Calculated properties

[r²SCAN+rVV10] Sr3Pt2Bi2I [P63/mmc]: magnetization M = 0.00 μB per atom
[r²SCAN+rVV10] N2 W1 Zn1 [P6_3/mmc, #194]: magnetization M = 0.00 μB per atom
[DFT-r2SCAN] C1 Cl1 La2 N3 [Cmmm, #65]: magnetization M = 0.00 μB per atom
[r²SCAN+rVV10] Ca3Ti2O7 [Cmc21]: magnetization M = 0.00 μB per atom
[rev-vdW-DF2] Y2Se3Br [Immm]: magnetization M = 0.00 μB per atom
[DFT-r2SCAN] Li2GeN2 [P-3m1]: magnetization M = 0.00 μB per atom
[r²SCAN+rVV10] RbHgCl2 [Cmmm]: magnetization M = 0.00 μB per atom
[DFT-r2SCAN] LaTaTeO6 [P321]: magnetization M = 0.00 μB per atom
[DFT-r2SCAN] As3 Cd4 Na1 [R-3m, #166]: magnetization M = 0.00 μB per atom
[r²SCAN+rVV10] Mo3 Na1 S3 [P6_3/m, #176]: magnetization M = 0.00 μB per atom
[DFT-r2SCAN] S1 Se1 Th1 [Pnma, #62]: magnetization M = 0.00 μB per atom
[DFT-r2SCAN] Nb1 O6 Rb2 V1 [C222_1, #20]: magnetization M = 0.00 μB per atom
[r²SCAN+rVV10] Cs1 I3 Zr1 [P6_3/mmc, #194]: magnetization M = 0.00 μB per atom
[DFT-r2SCAN] ScBe4B [P6/mmm]: magnetization M = 0.00 μB per atom
[r²SCAN+rVV10] Cu2C6N5H4Br [Cc]: magnetization M = 0.00 μB per atom
[DFT-r2SCAN] Ag2 Ca5 Cd1 [I4/mcm, #140]: magnetization M = 0.00 μB per atom